Ni5Pd2IrSi8 (space group No. 6) by PBEsol (remark: doubtful: it includes the strain energy of another functional's geometry) -> formation energy from the elements -0.6 eV/atom
TiGeN2O (space group No. 8) by MACE-MPA-0 (machine-learned potential) -> formation energy from the elements -1.2 eV/atom
Sc5YN6 (space group No. 12) by MACE-MPA-0 (machine-learned potential) -> formation energy from the elements -1.9 eV/atom
Bi3SbSe3Te3 (space group No. 6), ultrathin sheet, 1-layer-thick film by PET-OMAD-S+D3(BJ) (machine-learned potential) -> formation energy from the elements -0.1 eV/atom
Zn3SiGe2N6 (space group No. 12) by LDA -> formation energy from the elements -0.3 eV/atom
GaLu2Mg (space group No. 225) by PBEsol -> formation energy from the elements -0.3 eV/atom
TiWCo4 (space group P-6m2) by MACE-MPA-0 (machine-learned potential) -> formation energy from the elements -0.1 eV/atom
Mo2WHfSeTe7 (space group No. 6) by PBE (remark: doubtful: it includes the strain energy of another functional's geometry) -> formation energy from the elements -0.3 eV/atom